Simulation summary

crystal & case & method & remark & transition-state destabilization relative to the clean surface, both energies referenced to the gas (positive = less stable) [eV] \\
\hline
the reaction CH3CH2I* → CH3CHI* + H* on Ru(0001) precovered with 9.8 O per nm² & 1.02 nm² cell & rev-vdW-DF2 & this method missed its lab check on clean surfaces' barriers; the layer rearranges into a higher form than its reference, and a lower one may exist; the clean surface's value is doubtful & 1.39 \\
elementary step (CH3)2NNH2* → CH3N(CH2)NH2* + H* on CO-covered Mo(110) with 10.7 preadsorbed CO per nm² & simulation cell of 1.12 nm² in the surface plane & RPBE//rev-vdW-DF2 & the barrier may be too high, as the path starts above the reactants' lowest state; further bonds break past the saddle & 2.26 \\